Computed values

compound  symmetry  system  method  remark  result
Co5NiSe8  I-4m2  neutral Co vacancy (4-fold site), 28-atom cell  DFT (LDA)  -  DOS near EF (about ±0.4 eV) 0.680 states/eV per atom
Ta₅B₂Ge  Fmmm, orthorhombic  Hf(Ta) (4-fold site), 1 of 20 replaced  r2SCAN+SOC  -  DOS near EF (about ±0.4 eV) 0.367 states/eV per atom
AgPt₃La₂Si₄  P-4m2, tetragonal  neutral Si(Pt) (5-fold site), 40-site supercell  DFT (r2SCAN)  -  DOS near EF (about ±0.4 eV) 0.372 states/eV per atom
Ga₂LaSr  P-1, triclinic  Cd(Ga) (8-fold site), 1 of 16 replaced  DFT-PBEsol  -  DOS near EF (about ±0.4 eV) 0.834 states/eV per atom
Al₁₂W  Im-3, cubic  Be(Al), dopant: Be, 8.33%  v2-sregTM  -  DOS near EF (about ±0.4 eV) 0.419 states/eV per atom
Pd₃MnMg₂  P-3m1, trigonal  -  hybrid DFT (HSE06)  not the ground state  DOS near EF (about ±0.4 eV) 0.339 states/eV per atom; spin polarisation in the vicinity of the Fermi level -10.81 %; maximum site-projected spin moment 4.451 μ_B
CoYSi  P4/nmm, tetragonal  -  SG4  -  DOS near EF (about ±0.4 eV) 0.872 states/eV per atom
Al₈Rh₂Ti  Immm, orthorhombic  neutral V(Al) (next to 7 Al, 3 Rh and 1 Ti), 33-site supercell  DFT-PBEsol  -  DOS near EF (about ±0.4 eV) 0.427 states/eV per atom
Al₆RhIr₅  Cmmm, orthorhombic  neutral Nᵢ, 36-site supercell  hybrid DFT (HSE06)  -  DOS near EF (about ±0.4 eV) 0.151 states/eV per atom
Au2Ag7  P-31m  Pt substituting for Ag (next to 10 Ag and 2 Au), 1 in 21  BEEF-vdW  doubtful  DOS near EF (about ±0.4 eV) 0.256 states/eV per atom
Al₄CuRh₃  Pmmm, orthorhombic  neutral V(Al) (next to 8 Rh), 32-site supercell  DFT (r2SCAN)  -  DOS near EF (about ±0.4 eV) 0.366 states/eV per atom
Pd₂Ca₆Ge  P31m, trigonal  neutral Cᵢ, 27-site supercell  DFT-PBEsol  -  DOS near EF (about ±0.4 eV) 0.539 states/eV per atom
AlAg₃  P4/mmm, tetragonal  -  DFT-PBEsol  -  DOS near EF (about ±0.4 eV) 0.263 states/eV per atom
Ag₃Sb  P6₃/mmc, hexagonal  -  r2SCAN+rVV10  -  DOS near EF (about ±0.4 eV) 0.256 states/eV per atom
Ga₃Pt₄Y₂Si  C222, orthorhombic  Pb(Ga) (4-fold site), 1 of 9 replaced  HSE12s  -  DOS near EF (about ±0.4 eV) 0.335 states/eV per atom
Pt₄Si  P4/nmm, tetragonal  neutral Hᵢ, 40-site supercell  r2SCAN+rVV10  -  DOS near EF (about ±0.4 eV) 0.529 states/eV per atom